Calculated properties

NiIn2 (I4/mcm, no. 140) by SevenNet-l3i5 (machine-learned potential) → stiffness matrix element C44 18.07 GPa, Voigt-Reuss-Hill Poisson ratio ν_VRH 0.372, longitudinal sound speed in the polycrystalline material 3.619 km/s, S-wave velocity of the polycrystalline material 1.632 km/s, ΘD (elastic) 206.5 K
PdNiGe2 (Pmm2, no. 25) by PET-OMat-S (machine-learned potential) → stiffness matrix element C44 51.96 GPa, Voigt-Reuss-Hill Poisson ratio ν_VRH 0.363, longitudinal sound speed in the polycrystalline material 4.422 km/s, S-wave velocity of the polycrystalline material 2.052 km/s, ΘD (elastic) 280.7 K
La2Hf3CN4 (R-3m, no. 166) by PET-MAD-S 1.6 (machine-learned potential) → stiffness matrix element C44 138.9 GPa, Voigt-Reuss-Hill Poisson ratio ν_VRH 0.212
W4Mo3 (I4/mmm, no. 139) by DFT (PBEsol) → stiffness matrix element C44 127.8 GPa, Voigt-Reuss-Hill Poisson ratio ν_VRH 0.300, longitudinal sound speed in the polycrystalline material 5.619 km/s, S-wave velocity of the polycrystalline material 3.006 km/s, ΘD (elastic) 400.7 K
HfZrGeTiO8 (I-4, no. 82) by MACE-MPA-0+D3(BJ) (machine-learned potential) → stiffness matrix element C44 53.29 GPa, highest phonon frequency at q = 0 for the cell used in the calculation 722.7 cm-1, Voigt-Reuss-Hill Poisson ratio ν_VRH 0.335, longitudinal sound speed in the polycrystalline material 6.991 km/s, S-wave velocity of the polycrystalline material 3.482 km/s, ΘD (elastic) 532.5 K
NbMoB4 (P6/mmm, no. 191) by SevenNet-l3i5 (machine-learned potential) → stiffness matrix element C44 67.40 GPa
Y4As2S3 (P-6m2) by DFT-LDA → stiffness matrix element C44 30.79 GPa, highest phonon frequency at q = 0 for the cell used in the calculation 375.8 cm-1, Voigt-Reuss-Hill Poisson ratio ν_VRH 0.304, longitudinal sound speed in the polycrystalline material 5.042 km/s, S-wave velocity of the polycrystalline material 2.676 km/s, ΘD (elastic) 308.6 K
NiCuAl (I4mm, no. 107) by PET-OMat-S (machine-learned potential) → stiffness matrix element C44 103.3 GPa, Voigt-Reuss-Hill Poisson ratio ν_VRH 0.377
ScInO3 (R3c, no. 161) by MACE-MPA-0 (machine-learned potential) → stiffness matrix element C44 70.88 GPa, Voigt-Reuss-Hill Poisson ratio ν_VRH 0.308, longitudinal sound speed in the polycrystalline material 6.857 km/s, S-wave velocity of the polycrystalline material 3.614 km/s, ΘD (elastic) 516.6 K
ordered Ta0.5Nb0.5C (P-6m2, no. 187) by PET-OMat-S (machine-learned potential) → stiffness matrix element C44 59.73 GPa
Ga3Al3P2As4 (P3m1) by PET-MAD-S 1.6 (machine-learned potential) → stiffness matrix element C44 35.24 GPa, Voigt-Reuss-Hill Poisson ratio ν_VRH 0.248, HV (empirical estimate) 6.490 GPa
Y2ScInN4 (R-3m, no. 166) by PET-OMAD-S (machine-learned potential) → stiffness matrix element C44 88.36 GPa, Voigt-Reuss-Hill Poisson ratio ν_VRH 0.248, longitudinal sound speed in the polycrystalline material 6.953 km/s, S-wave velocity of the polycrystalline material 4.023 km/s, ΘD (elastic) 564.9 K
FePd (iron palladium) (R-3m, no. 166) by MEAM (force field) → stiffness matrix element C44 30.85 GPa
Cd2Mn3O8 (P6_3mc, no. 186) by MACE-MPA-0 (machine-learned potential) → stiffness matrix element C44 20.06 GPa
Ta2WRu (P4/mmm, no. 123) by MACE-MPA-0 (machine-learned potential) → stiffness matrix element C44 104.4 GPa, Voigt-Reuss-Hill Poisson ratio ν_VRH 0.321, longitudinal sound speed in the polycrystalline material 5.211 km/s, S-wave velocity of the polycrystalline material 2.677 km/s, ΘD (elastic) 350.3 K
LaGe2TaO8 (I-4m2, no. 119) by SevenNet-l3i5 (machine-learned potential) → stiffness matrix element C44 47.64 GPa, highest phonon frequency at q = 0 for the cell used in the calculation 839.9 cm-1, Voigt-Reuss-Hill Poisson ratio ν_VRH 0.339, longitudinal sound speed in the polycrystalline material 6.158 km/s, S-wave velocity of the polycrystalline material 3.038 km/s, ΘD (elastic) 432.1 K